| Crystal | Symmetry | Theory | Remark | Heat of formation [eV per atom] |
|---|---|---|---|---|
| NiPdRu2SiGe3 | Cm | GAM | doubtful: it includes the strain energy of another functional's geometry | -0.32 |